Computed values

r²SCAN run on YBiAl2O6 (Pmc21), (100) surface (remark: may be polar) finished: surface energy = 1.67 J/m2
r2SCAN+U run on Cs2NiGeO4 (Pca21) finished: volume = 18.0 Å³/atom